petedunnite (CaO6Si2Zn) [C2/c], gap: G0W0 by the Bethe-Salpeter equation (on r2SCAN's bands, from G0W0's gap) => computed photon energy of the first bright exciton (counted from G0W0's gap) 7.19 eV
calcium vanadium oxide Ca2V2O7 [P-1], gap: G0W0 by the Bethe-Salpeter equation (on r2SCAN's bands, from G0W0's gap) => computed photon energy of the first bright exciton (counted from G0W0's gap) 3.93 eV
Cs3HS2 [P21/c], gap: G0W0 by the Bethe-Salpeter equation (on r2SCAN's bands, from G0W0's gap) => computed photon energy of the first bright exciton (counted from G0W0's gap) 3.31 eV